Task: estimate the DD-RSH-CAM result for Pt on Al's site in Ga7AlAs8 [F-43m] (an ordered alloy).
Answer: highest stable defect charge state 1 e and lowest stable defect charge state -2 e

Q: What does r²SCAN on r²SCAN+rVV10 geometries give for intact adsorbed HfCp(NMe2)3 on adsorbate-free Ge(100) with buckled Ge-Ge dimers in a p(2×2) arrangement (coverage 0.78 per nm²) (remark: partly dissociated, with a bond stretched by over 18%)?
A: The ΔE_vac (adsorbate-covered minus adsorbate-free surface) is -1.47 eV.

Q: What does RPBE+D4 give for diffusion of the interstitial N in bulk C54 TiSi2 (remark: the same calculation in r2SCAN missed its lab check)?
A: The diffusion barrier is 0.90 eV.

Q: What does TASK on r²SCAN geometries give for AlN (space group P63mc) doped with 3.0×10²¹ cm⁻³ Te (6.25% of the N sublattice) (periodic array of neutral dopants, at the undoped r2SCAN lattice, no spin-orbit coupling) (remark: not checked against measurements; the structure may be peculiar to so small a cell)?
A: The energy of the lowest majority-spin VBM-derived level relative to the undoped VBM is -0.945 eV, the spectral weight w of the lowest-lying sublevel of the majority-spin valence-band edge is 33 %, the energy of the second-lowest majority-spin VBM-derived level relative to the undoped VBM is 0.482 eV and the host VBM character of the second-lowest VBM-derived majority-spin level is 58 %.

Q: What does r²SCAN ΔSCF on r²SCAN+rVV10 geometries give for a Si atom (bonded to 3 H and N, and to 2 Mo of the surface) of intact adsorbed SiH3(NMe2) on bare Mo(110) (coverage 0.89 per nm²) (remark: its lab check passed, but had no case like this; at best metastable, as a reacted form is lower)?
A: The BE(Si 2p3/2) relative to the Fermi edge with single-line experimental calibration is 100.33 eV.

Q: What does PW6B95-D3(BJ)//ωB97X-D3(BJ) give for the gas-phase ligand exchange SiH2Br2 + SiH4 → SiH3Br + SiH3Br (remark: not checked against measurements)?
A: The enthalpy of the singlet transition state relative to the separated reactants at 298 K is 158.6 kJ mol⁻¹.

Task: estimate the r2SCAN result for monoclinic ZrO2 (P21/c) alloyed with Zn and W at 6.25% and 6.25% of the metal sites, respectively (stress-free, one quasi-random Zr28Zn2W2O64 cell).
Answer: εr^S (static, mean) 21.7, smallest principal component of the clamped static dielectric tensor 17.7, intermediate principal component of the static permittivity tensor (clamped) 23.0 and largest eigenvalue of the static dielectric tensor at fixed strain 24.3

Task: estimate the HSE06 on r²SCAN+rVV10 geometries result for layered hexagonal AlN alloyed with Zn and Sn (12.5% and 12.5% of the cation sublattice, respectively), flat layers imposed (stress-free, one quasi-random Al36Zn6Sn6N48 cell) (remark: not checked against measurements).
Answer: energy relative to the wurtzite-type (B4) structure 271.1 meV per formula unit

Task: estimate the r²SCAN on HSE06 geometries result for a substitutional Rh impurity at the In site (RhIn) in bixbyite indium oxide (charge +2, spin 1, on the In site with 6 O at a mean 2.18 Å, about Ci symmetry, nucleus: Rh with 6 O at 1.87 to 2.03 Å, part of the defect and with the most spin).
Answer: Voronoi spin population of the atom 1.084 electrons

Task: estimate the r²SCAN molecular dynamics result for one impact of a neutral 50 eV Ar atom on bare monoclinic HfO2(-111) slab (incident at 55° from the normal, on a line that passes 1.49 Å from O 0.6 Å below the top and 0.70 Å from Hf 0.9 Å below the top, slab at 0 K, depths below the host's highest atom, negative above it) (remark: one trajectory, not a mean).
Answer: instantaneous slab kinetic energy (t = 105.8 fs) 12.21 eV, instantaneous slab kinetic energy (t = 147.7 fs) 12.33 eV and instantaneous slab kinetic energy (t = 314.3 fs) 10.08 eV

Task: estimate the rev-vdW-DF2//r²SCAN+rVV10 result for the reaction N-Zr(NEtMe)3* + N2H4 → N-Zr(NEtMe)2(NHNH2)* + HNEtMe (co-reactant's ligand exchange; following N-H* + Zr(NEtMe)4 → N-Zr(NEtMe)3* + HNEtMe; the grafted Zr is bonded to one NH and one NH2 of the surface) on (0001)-oriented beta-Si3N4 with surface concentrations of 6.0 NH2/nm2 and 6.0 NH/nm2 (1.50 nm² cell) (remark: not checked against measurements; includes a rearrangement of the surface).
Answer: initial-state adsorption energy ΔE_ads (negative if energetically favourable) -0.77 eV

Q: What does r²SCAN+rVV10 give for F/ZrN(100) with 4.8 F atoms nm⁻² adsorbed on the originally clean surface (0.84 nm² cell)?
A: The average Bader charge on added F atoms coordinated to 1 Zr is -0.71 e and the mean F-Zr bond length for added F bonded to 1 Zr is 1.921 Å.

Task: estimate the one-shot HSE06 on r²SCAN+rVV10 orbitals and geometries result for an unsupported 6-cation-layer (100) slab cleaved from ferroelectric o-ZrO2 (Pca21) (polar axis c, 1×2 cell, bare, doped with 1 Y for Zr and 1 interstitial H per 51 Å² cell, dopants in the second cation layer) (remark: the same calculation in r2SCAN+rVV10 missed its lab check; the doped film is only metastable; includes a move of the H to the surface; the doped film is only metastable with the dopants in the middle).
Answer: Y segregation energy relative to the slab centre (negative if favourable) -1.153 eV per Y

Task: estimate the r²SCAN with half a core hole result for an O atom (neighbours Ga at 1.78 Å (which has 4 O), Ga at 1.79 Å (5 O)) in amorphous InGaZnO4 (cooled at 270 K/ps) (defect-free, quenched sample 6, rearranged to a lower form, 1 eV broadening, energy scale calibrated to ZnO's measured peak) (remark: such values missed their lab check; a learned potential made the glass).
Answer: photon energy at which the O K-edge absorption cross section first reaches 0.25 Mb 532.10 eV, centre of gravity of the oxygen K-edge X-ray absorption spectrum over 528–548 eV 538.84 eV, photon energy of the 1st of 2 absorption maxima at the oxygen K edge 535.5 eV and absorption peak position E_peak at the O K edge (peak 2 of 2) 537.6 eV

Q: What does HISS + transition-state theory with r²SCAN prefactors give for H_i defect in amorphous In-Sn oxide, cation ratio In:Sn = 5:1 (155-atom sample no. 6) (remark: a learned potential made the glass; the activation energy is too high, to judge by measurements on In-Ga-Zn oxides)?
A: The log10 of the defect diffusion coefficient in cm²/s for charge state +1 at 100 °C is -19.2, the log10 of the defect diffusion coefficient in cm²/s for charge state +1 at 200 °C is -15.4, the log10 of the defect diffusion coefficient in cm²/s for charge state +1 at 300 °C is -12.9 and the log10 of the defect diffusion coefficient in cm²/s for charge state +1 at 400 °C is -11.1.

Task: estimate the PBEsol result for the band of the antisymmetric Ga-N stretch of NH bonded to three Ga (11 modes per cell) on GaN(10-10), with one F on each top Ga and one H on each top N (1.0 nm² cell) (remark: not checked against measurements; less sure, as it couples to atoms that were held; rough, from few k-points).
Answer: in-plane infrared intensity Ix + Iy per cell 1100 km/mol